DFT results

The (010) surface of Cs2AuCuO2 [C2/m] (5.8 Å film) was studied in PBEsol+U, where its ionization potential (IP) equals 2.05 eV.

Within LDA, a two-dimensional (2D) nanosheet of rhombohedral tin bismuth indium telluride SnBiInTe4 [R3m] (layer count 2) (remark: doubtful) is found to have an ionization potential (IP) of 4.78 eV.